First-principles data

compound  system  functional  remark  result
reaction of H2O with Si(OH)3(SiH2OH) in water to give SiH2(OH)2 and SiH(OH)3  solutes in molecular (undissociated) form, 1 M in pure water, implicit solvation only  ωB97M-V/SMD//B3LYP-D4  checked against only a few measurements  Gibbs energy of reaction at 25 °C -134.7 kJ/mol; electronic energy of reaction -118.9 kJ/mol
the aqueous reaction H2O + Ga(OH)2(OGaF(OH)(H2O))(H2O) → GaF(OH)2(H2O) + Ga(OH)3(H2O)  undissociated molecules at 1 mol/L in pure water, no explicit solvent  DLPNO-CCSD(T)/CBS//B3LYP-D4 plus ωB97M-V/SMD solvation  checked against only a few measurements  Gibbs energy of reaction at 25 °C 30.4 kJ/mol
reaction of Si(CH3)2(OSiH3)2 with H2O in water to give Si(OH)(CH3)2(OSiH3) and SiH3(OH)  solutes in molecular (undissociated) form, 1 M in pure water, implicit solvation only  LC-ωPBE-D3(BJ)/SMD//B3LYP-D4  checked against only a few measurements  Gibbs energy of reaction at 25 °C 10.7 kJ/mol
reaction of CH3C(O)OOH with SiH3F in water to give CH3COOH and SiH2F(OH)  solutes in molecular (undissociated) form, 1 M in pure water, implicit solvation only  PBE0-D3(BJ)/SMD//B3LYP-D4  checked against only a few measurements  Gibbs energy of reaction at 25 °C -438.0 kJ/mol